1. Sc₂Ga₃Al (space group Fmmm, orthorhombic): DFT (r2SCAN) dNN(Ga–Al) 2.49 Å, shortest Ga–Ga distance 2.49 Å, dNN(Sc–Ga) 2.97 Å, dNN(Sc–Al) 2.98 Å
2. Rb₂TaPd₃S₆ (space group Fmmm, orthorhombic): DFT (r2SCAN) dNN(Pd–S) 2.35 Å, dNN(Ta–S) 2.47 Å, dNN(Rb–S) 3.25 Å
3. MgAl₂H₈ (magnesium aluminium hydride) (space group P3̄m1, trigonal): r2SCAN+rVV10 dNN(Al–H) 1.60 Å, dNN(Mg–H) 1.88 Å
4. NaBaFeAmO₆ (space group F4̄3m, cubic): r2SCAN+U dNN(Fe–O) 2.00 Å, dNN(Am–O) 2.08 Å, dNN(Ba–O) 2.88 Å, dNN(Na–O) 2.88 Å
5. NbAu₂Zn (space group P4/mmm, tetragonal): DFT (r2SCAN) dNN(Au–Zn) 2.74 Å, dNN(Nb–Au) 2.90 Å
6. NiCo2Te4 (space group C2/m): DFT (r2SCAN) dNN(Co–Te) 2.54 Å, dNN(Ni–Te) 2.66 Å
7. SmCoB₅O₁₀ (space group P2₁/c, monoclinic): r2SCAN+U dNN(B–O) 1.34 Å, dNN(Co–O) 2.06 Å, dNN(Sm–O) 2.32 Å
8. Rb₂EuI₄ (space group Pbam, orthorhombic): r2SCAN+rVV10 dNN(Eu–I) 3.20 Å, dNN(Rb–I) 3.59 Å
9. Hf₂Zn₃ (space group Cmcm, orthorhombic): DFT (r2SCAN) shortest Zn–Zn distance 2.42 Å, dNN(Hf–Zn) 2.86 Å
10. Ca₂ScInO₅ (space group Cmc2₁, orthorhombic): DFT (r2SCAN) dNN(Sc–O) 1.99 Å, dNN(In–O) 2.08 Å, dNN(Ca–O) 2.33 Å
11. Pt₂Ge₃ (space group R3̄c, rhombohedral): DFT (r2SCAN) dNN(Pt–Ge) 2.46 Å
12. VRhPdZn (space group P4mm): DFT (r2SCAN) dNN(V–Rh) 2.56 Å, dNN(Rh–Zn) 2.64 Å, dNN(Pd–Zn) 2.66 Å
13. YPt2GaAl (space group I-4m2): DFT (r2SCAN) dNN(Pt–Al) 2.53 Å, dNN(Pt–Ga) 2.53 Å, dNN(Y–Pt) 3.13 Å
14. La4Pd3Pt (space group Pmm2): DFT (r2SCAN) dNN(La–Pt) 3.02 Å, shortest Pd–Pd distance 3.02 Å, dNN(Pd–Pt) 3.06 Å, dNN(La–Pd) 3.07 Å
15. YAGG (Y₃Ga₃Al₂O₁₂): DFT (r2SCAN) dNN(Ga–O) 1.84 Å, dNN(Al–O) 1.92 Å, dNN(Y–O) 2.33 Å
16. AgCrGeS₃ (space group Cmcm, orthorhombic): DFT (r2SCAN) dNN(Cr–S) 2.40 Å, dNN(Ge–S) 2.40 Å, dNN(Ag–S) 2.44 Å
17. Mg₂Ag₅In₂ (space group Amm2, orthorhombic): DFT (r2SCAN) dNN(Mg–Ag) 2.72 Å, dNN(Ag–In) 2.74 Å
18. AgCuZrS₃ (space group Cmcm, orthorhombic): DFT (r2SCAN) dNN(Cu–S) 2.27 Å, dNN(Zr–S) 2.57 Å, dNN(Ag–S) 2.87 Å
19. Sr₃In₈Ge₃ (space group Immm, orthorhombic): DFT (r2SCAN) dNN(In–Ge) 2.83 Å, shortest In–In distance 2.87 Å, dNN(Sr–Ge) 3.28 Å, dNN(Sr–In) 3.58 Å
20. Ba₃AgZn₃ (space group C2/m, monoclinic): DFT (r2SCAN) shortest Zn–Zn distance 2.59 Å, dNN(Ag–Zn) 2.77 Å, dNN(Ba–Zn) 3.35 Å, dNN(Ba–Ag) 3.47 Å
21. Fe6Ni5Zn (space group Cmmm): DFT (r2SCAN) shortest Fe–Fe distance 2.48 Å, dNN(Fe–Ni) 2.49 Å, shortest Ni–Ni distance 2.49 Å, dNN(Ni–Zn) 2.51 Å
22. FeNi₄Cu (space group Pmmm, orthorhombic): DFT (r2SCAN) dNN(Ni–Cu) 2.48 Å, shortest Ni–Ni distance 2.48 Å, dNN(Fe–Ni) 2.49 Å
23. Ta₅Nb₄Mo (space group P4/mmm, tetragonal): DFT (r2SCAN) dNN(Ta–Mo) 2.80 Å, dNN(Ta–Nb) 2.85 Å
24. YScHf (space group Cmcm, orthorhombic): DFT (r2SCAN) shortest Hf–Hf distance 2.87 Å, dNN(Sc–Hf) 3.14 Å, dNN(Y–Hf) 3.15 Å